Computed values

We ran v2-sregTM on the V_Hf^0 defect in a sheet of Hf2 Se2 Te4 Ti1 (27-atom simulation cell) (remark: doubtful: the average over energy may be far from the value at the Fermi level itself, and can even change the other way) and found that its DOS within ~0.4 eV of E_F is 0.272 states/eV per atom.
When the Te_Mo defect in cubic BaMoO3 (substitution level 1/8) is calculated with PBEsol (remark: doubtful: the cell's symmetry or starting geometry may have kept it from a lower structure), the substitution energy is 5.09 eV.
When the (100) surface of In2 Sb1 Ti5 (I4/mmm, no. 139) (4.1 Å thick film) is calculated with HSE12s, the calculated band gap E_g is 0.00 eV.
When Ga8 Ta1 Te7 (P-3m1, no. 164) (dopants far apart) is calculated with r²SCAN+D3(BJ), the shortest Ta–Ta distance is 4.697 angstrom.